DFT results

Crystal	Space group	System	lab value	Functional	Remark	Result
Cd₄SnS₃Te₂	R3m	-	-	r2SCAN+rVV10	-	D(E) averaged from about 0.2 eV below to about 0.2 eV above E_F 0.157 states/eV per atom
BaAgBr₆	C2/m	-	-	OFR2	-	D(E) averaged from about 0.2 eV below to about 0.2 eV above E_F 0.368 states/eV per atom
ScPtCuGa	F4̄3m	-	-	DFT (r2SCAN)	-	atomic volume 15.4 Å^3/atom
cubic ferrosoferric oxide	-	sheared by +1.5% between the [110] and [001] axes	unstrained Fe3O4 (inverse spinel, Fd-3m): saturation moment per atom = 0.586 μB (low temperature)	DFT-PBEsol	-	magnetic moment per atom 0.57 μB per atom
Ba₅Ga₅Sn	P6̄m2	biaxially strained by +3.6% in the (0001) plane	-	DFT (LDA)	-	D(E) averaged from about 0.4 eV below to about 0.4 eV above E_F 0.429 states/eV per atom; mean in-plane stress (negative in compression) 1.619 GPa
He	Fm-3m	at 4 GPa	-	r2SCAN+rVV10	-	electron effective mass m* 0.83 mₑ
PbSiO4	F-43m	on the lattice of SnSiO4	-	DFT (r2SCAN)	without LO-TO splitting	ω_max(Γ) 1187 cm^-1
In₂Sb₄N₃P₃	P3m1	-	-	hybrid DFT (HSE06)	-	D(E) averaged from about 0.4 eV below to about 0.4 eV above E_F 0.305 states/eV per atom